BMg2NbO6 (Pnma), temperature: 300, grain: 20 by r2SCAN → lattice thermal conductivity in its best direction at 300 K by the Boltzmann equation in r2SCAN 8.79 W/(m K), mean lattice thermal conductivity with one isotope of each element at 300 K by the Boltzmann equation in r2SCAN 7.93 W/(m K), share of the heat-carrying phonons' scattering that is by four-phonon collisions at 300 K by the Boltzmann equation in r2SCAN 3 %, free path beyond which half of the heat is carried at 300 K by the Boltzmann equation in r2SCAN 42.1 nm
Hf2N3Zn (R3m) by PBEsol → formation energy -1.30 eV per atom
BeBrI (Pmm2) by rev-vdW-DF2 → volume 27.6 Å³ per atom
ClOPtS2Tm (P-3m1) by r2SCAN+rVV10 → volume 18.6 Å³ per atom
BMo2Si3Ti3 (P6_3/mcm) by r2SCAN → magnetic moment 0.00 μB per atom
Cl6MgTi (R3) by r2SCAN+rVV10 with independent particles and G0W0's gap, at long wavelengths → long-wave birefringence by independent particles 0.019, long-wave refractive index by independent particles 1.89
half-Heusler PtSbSc (F-43m) by r2SCAN → density 9.38 g/cm³, energy above competing phases -265 meV/atom, cohesive energy 5.39 eV/atom
MnP-type PdSi by r2SCAN → magnetic moment 0.00 μB per atom